First-principles data

compound, symmetry, case, method, remark, net magnetization [μB per atom], measured
W2Co2Ni3, Cmmm, spins parallel, GGA-PBEsol, -, 0.49, -
CrPb, P213, -, GGA-PBEsol, not the ground state, 1.70, -
Co8Fe4GaSi3, Pm-3m, -, GGA-PBEsol, -, 1.31, -
Mn3CP, Cmcm, -, r²SCAN, -, 1.46, -
ReZrSe4, Cmmm, -, r²SCAN, -, 0.31, -
In2CrTeO8, Cmmm, -, r²SCAN, -, 0.17, -
VCoSb, F-43m, spins tetrahedral, GGA-PBEsol, -, 0.00, "VCoSb (C1_b half-Heusler, F-43m): saturation moment per atom 0.06 μB"
KPrS2, R-3m, -0.8% biaxial strain in the (0001) plane, vdW-DF2, -, 0.50, -
Fe2NiB2, P4/mbm, -, HISS, -, 1.12, -
HoFe3Zn2, P6/mmm, -, PBEsol+U, -, 1.53, -
CaNi2O3, Immm, -, r²SCAN, -, 0.67, -
CrRh3, Pm-3m, -, WC, -, 0.30, -